Calculated properties

## InAl3As4 (P-43m), Zr on Al's site, an ordered alloy
r²SCAN results
net atomic charge of Zr from Bader analysis, defect charge state +1: 1.82 e

## migration of Re atoms through the bulk ruthenium lattice
r²SCAN results
remark: this method missed its lab check
E(substitutional Re) − E(most stable Re state there): 0.00 eV
ΔE(Re_Ru–V_Ru) vs. the lowest-energy Re configuration there: 2.83 eV

## cleavage of SiCl₄* into SiCl₃* and Cl* on NiSi(111) with Ni/Si termination and 1.9 preadsorbed Cp per nm², simulation cell of 1.54 nm² in the surface plane
r2SCAN+rVV10//rev-vdW-DF2 results
remark: the same calculation in rev-vdW-DF2 missed its lab check on clean surfaces' barriers; the saddle is mainly another motion than the bond's breaking; the clean surface's cell may differ in width
transition-state destabilisation relative to the clean surface, both energies referenced to the gas (positive = less stable): -0.18 eV

## Ga-Zn-O in the amorphous phase (Ga:Zn at. ratio 5:1), Ga atom (bonded to 4 O; 3.74 Å from the defect) at an O vacancy holding one H (charge +1; as H on metal; the missing O was bonded to 3 Ga; nearest metals Ga at 1.8 Å, Ga at 2.1 Å, Ga at 2.9 Å, Ga at 3.1 Å and Ga at 3.7 Å)
LAK on r2SCAN geometries results
remark: such values missed their lab check; a learned potential made the glass; includes a lasting rearrangement of the glass
C_Q (e²qQ/h) of ⁷¹Ga: 8.0 MHz

## amorphous 1:3:6 indium-gallium-zinc oxide, O atom (bonded to 1 Ga and 2 Zn; 3.31 Å from the defect) at interstitial H (charge -1; as a hydroxyl; nearest metals Zn at 2.4 Å, Ga at 2.4 Å, Zn at 2.5 Å, Zn at 2.6 Å and Ga at 2.6 Å)
LAK on r2SCAN geometries results
remark: such values missed their lab check; a learned potential made the glass; metals trap two of the electrons, and in HSE06 such forms are almost never as stable as charge +1; includes a lasting rearrangement of the glass
oxygen-17 quadrupolar coupling C_Q: 3.86 MHz

## gaseous GaMe(OH2), name: aqua(methyl)gallium
G0W0@ωB97X-D3(BJ)//ωB97X-D3(BJ) results
binding energy of occupied level 1 counted down from the HOMO, degenerate levels counted once: 7.3 eV

## amorphous SiO₂ surface with OSiMe3 and OH densities of 2.1 and 2.1 nm⁻², respectively, O atom (bonded to C and Si of the surface) of reacted atomic O (turned into CH3O (with CH3 from the slab, on Si)), adsorption density 0.69 nm⁻²
r2SCAN+rVV10 results
remark: one small patch, and a learned potential made the glass; the surface is metastable, as it has a lower form; other products may be lower
interatomic distance of the O-C bond (adsorbate to substrate): 1.42 Å
interatomic distance of the O-Si bond (adsorbate to substrate): 1.64 Å
height h above the top non-H atom of the adsorbate-free slab: -0.6 Å

## aqueous conversion of [Fe(C10H12N2O8)]²⁻ (distorted octahedral, quintet, ligand bound by 2 amine N and 4 carboxyl O) to [Fe(C10H12N2O8)(H2O)]²⁻ (octahedral, quintet, ligand bound by 2 amine N and 3 carboxyl O), balanced by liquid water; ligand, in any protonation state: ethylenediaminetetraacetate
ωB97M-V/SMD//B3LYP-D4 with no outer waters results
remark: not checked against measurements
standard Gibbs energy change at 25 °C: 19.5 kJ/mol

## beta-gallium sesquioxide (C2/m), point defect K_Ga, charge -1, spin 1/2, on the Ga site with 6 O at a mean 2.00 Å, about C1 symmetry, nucleus: O with 2 Ga at 1.91 to 2.08 Å and 1 K at 2.35 Å, with the most spin
DD-PBE0 on HSE06 geometries results
remark: this charge is never the stable one
¹⁷O isotropic hyperfine coupling constant: -63.2 MHz
anisotropic part b of the ¹⁷O hyperfine interaction (A∥ = a_iso + 2b): -127 MHz
¹⁷O quadrupole coupling constant: -13.3 MHz
Voronoi spin population of the atom: 0.842 electrons

## the reaction Ta(N(CH3)2)5(NH)* + H* → Ta(N(CH3)2)4(NH)* + HN(CH3)2* on N-terminated ε-TaN(10-11)
optB88-vdW//rev-vdW-DF2 results
remark: the same calculation in rev-vdW-DF2 missed its lab check
reaction barrier referenced to the separately adsorbed reactants: 1.89 eV

## reaction Al(CH3CH(CH2)CH3)3* → Al(CH3CH(CH2)CH3)2* + CH3CH(CH2)CH3* on Al-terminated RuAl(100) precovered with 1.2 chd per nm², 1.61 nm² cell, chd: 1,3-cyclohexadiene
r2SCAN+rVV10//rev-vdW-DF2 results
remark: the same calculation in rev-vdW-DF2 missed its lab check on clean surfaces' barriers; the path may rise further; any barrier to entering the layer is left out; only an estimate, as no saddle converged
E_a,app (from the gas-phase reactant): -0.94 eV

## isolated Sr atom on free-standing monolayer 1H-MoS₂ containing a tilt grain boundary of misorientation angle 21.8° made of 5- and 7-membered rings with S-S homoelemental bonds
rev-vdW-DF2 on r2SCAN+rVV10 geometries results
remark: not checked against measurements
penetration barrier through the sheet from the landing site: 4.51 eV